Computed values

When rhombohedral Ti3Te2Se in R32, rhombohedral is calculated with DFT (PBEsol), the theoretical density is 6.902 g/cm^3, the mean nearest-neighbour (NN) spacing is 2.680 Å, the a-axis length is 6.124 Å, the cell length c is 10.62 Å and the ⟨dNN⟩ (Ti site, 6-fold coordination) is 2.703 Å.
We ran DFT (PBEsol) on tetragonal Al4Co5Ti in P4/mmm, tetragonal and found that its atomic volume is 11.6 Å³/atom.
We ran HSE06 hybrid DFT on tetragonal VBAsO in P4/nmm, tetragonal and found that its magnetization M is 0.66 Bohr magnetons per atom.
When tetragonal CrTi4CN4 in I4mm, tetragonal is calculated with SevenNet-l3i5 (machine-learned potential), the K0 is 264 GPa.
We ran r2SCAN+rVV10 on trigonal MoCrCN in P3m1, trigonal (-1% (0001) biaxial strain) and found that its atomic volume is 9.1 Å³/atom.
When rhombohedral Zn3MgC4N8 in R-3m, rhombohedral is calculated with DSH, the calculated Eg (direct) is 4.931 eV.
When orthorhombic PdCo2SiO4 in Fmm2, orthorhombic (-1.5% (001) biaxial strain) is calculated with DFT (PBEsol), the magnetization M is 0.74 Bohr magnetons per atom.
We ran MS-B86bl on Cd4La3LuPd8 in R-3m and found that its atomic volume is 21.3 Å³/atom.
When chalcopyrite cadmium silicon phosphide is calculated with HSE06 hybrid DFT, the conduction-band effective mass is 0.33 m0.
When tetragonal AlCd3Ni4 in I4/mmm, tetragonal is calculated with MACE-MPA-0 (machine-learned potential), the elastic stiffness coefficient c44 is 67.29 GPa, the polycrystalline Poisson's ratio ν (Hill average) is 0.367, the longitudinal wave velocity of the polycrystalline aggregate is 4.356 km s⁻¹, the polycrystalline transverse sound velocity is 1.994 km s⁻¹ and the ΘD (elastic) is 273.9 K.
When orthorhombic TaGeW2Si2 in Amm2, orthorhombic is calculated with HSEsol, the near-Fermi-level density of states (DOS, window half-width ≈ 0.2 eV) is 0.443 states/eV per atom.
When trigonal SnAl2SrBa2S9 in P-3m1, trigonal is calculated with DFT (PBEsol), the atomic volume is 22.3 Å³/atom.
We ran HSE12s+SOC on cubic MgCa in Pm-3m, cubic and found that its calculated energy band gap is 0.00 eV.
When tetragonal AlCu2Ag in P4/mmm, tetragonal is calculated with DFT (PBEsol), the enthalpy of formation is -0.10 eV atom⁻¹.
When Si2C3 in C2/m (-1% uniaxial strain along [100]) is calculated with TASK, the harmonic mean of the directional hole effective masses is 0.368 m0.
We ran HSE06 hybrid DFT on Fe5Al3 in Im-3m (+1% biaxial strain in the (001) plane) and found that its calculated energy band gap is 0.00 eV.
When PbZn3S4 in R3m is calculated with PET-OMAD-S (machine-learned potential) (remark: without LO-TO splitting), the top zone-centre optical mode is 337 1/cm.
We ran MACE-MPA-0 (machine-learned potential) on orthorhombic SnCo5As2 in Immm, orthorhombic and found that its Voigt–Reuss–Hill shear modulus is 41.30 GPa, its isotropic Young's modulus in the Voigt–Reuss–Hill (VRH) scheme is 113.8 GPa, its polycrystalline Poisson's ratio ν (Hill average) is 0.378, its longitudinal wave velocity of the polycrystalline aggregate is 4.926 km s⁻¹, its polycrystalline transverse sound velocity is 2.181 km s⁻¹ and its ΘD (elastic) is 308.1 K.
When tetragonal MoTa3C4 in I4/mmm, tetragonal is calculated with DFT (PBEsol), the atomic volume is 10.8 Å³/atom.
When monoclinic SnZrSe4 in P2/m, monoclinic is calculated with vdW-DF, the calculated energy band gap is 0.00 eV.
When monoclinic Pd2SnSeS2 in C2/m, monoclinic is calculated with PBEsol+DMFT, the largest long-lived d-shell local moment in the paramagnetic state is 0.148 μ_B, the instantaneous d-shell moment (maximum over sites) is 0.915 μ_B and the m*/m_band is 1.084.
When orthorhombic PdNa2S2 in Cmc21, orthorhombic is calculated with r2SCAN meta-GGA, the theoretical density is 3.633 g/cm^3, the mean nearest-neighbour (NN) spacing is 2.564 Å, the a-axis length is 3.551 Å, the lattice parameter b is 10.29 Å, the cell length c is 10.83 Å and the average Na-site bond length (first coordination sphere) is 3.241 Å.
We ran DFT (PBEsol) on tetragonal Zn6NiMn in I4/mmm, tetragonal (under 3 GPa pressure) and found that its R at 589 nm is 51.66 %, its real refractive index (589 nm) is 2.641, its 589 nm extinction coefficient is 2.932, its real refractive index (193 nm) is 0.941 and its 193 nm extinction coefficient is 2.191.
We ran HSE06 hybrid DFT on rhombohedral GaAl3Mn3YO12 in R-3, rhombohedral (↑↑ spin arrangement) and found that its largest on-site spin moment is 3.814 μ_B.
When orthorhombic Al4Ni5Ti3 in Pmm2, orthorhombic is calculated with BEEF-vdW (remark: doubtful: it includes the strain energy of another functional's geometry), the enthalpy of formation is -0.44 eV atom⁻¹.
We ran r2SCAN meta-GGA on PuTl3 in Pm-3m and found that its atomic volume is 27.1 Å³/atom.
When monoclinic V2SnS2Se4 in C2/m, monoclinic is calculated with rVV10, the enthalpy of formation is -0.52 eV atom⁻¹.
We ran rMS-RPBEl on tetragonal InGaFe6 in P4/mmm, tetragonal and found that its magnetization M is 1.79 Bohr magnetons per atom.
We ran DFT-LDA on tetragonal Au5VAs in P4/mmm, tetragonal (remark: not the ground state) and found that its orbital magnetic moment of the most magnetic element is 0.079 μ_B, its polycrystalline Poisson's ratio ν (Hill average) is 0.397, its longitudinal wave velocity of the polycrystalline aggregate is 3.523 km s⁻¹, its polycrystalline transverse sound velocity is 1.455 km s⁻¹ and its ΘD (elastic) is 189.0 K.
When cubic Cu7Ti in Fm-3m, cubic is calculated with DFT (PBEsol), the atomic volume is 12.1 Å³/atom.
We ran HSE06+D3(BJ) on rhombohedral C3H12AlN in R3m, rhombohedral and found that its conduction-band effective mass is 1.68 m0.
When tetragonal InLaSrO4 in I4mm, tetragonal is calculated with DFT (PBEsol) (remark: without LO-TO splitting), the top zone-centre optical mode is 700 1/cm.